First-principles data

At the r2SCAN meta-GGA level, La3CuAg2 (Cmmm, No. 65) shows a worst-axis ρ0λ of 16.8 ×10⁻¹⁶ Ω m².
According to r2SCAN+rVV10, Ca4AlN (Cmcm, No. 63) has a worst-axis ρ0λ of 270 ×10⁻¹⁶ Ω m² and a degree of transport spin polarisation of 50 %.
At the r2SCAN meta-GGA level, Zr2V3Co (R-3m, No. 166) shows a worst-axis ρ0λ of 23.7 ×10⁻¹⁶ Ω m².
According to r2SCAN meta-GGA, Sc3Ir2PdAl3 (P-62m, No. 189) has a worst-axis ρ0λ of 35.5 ×10⁻¹⁶ Ω m².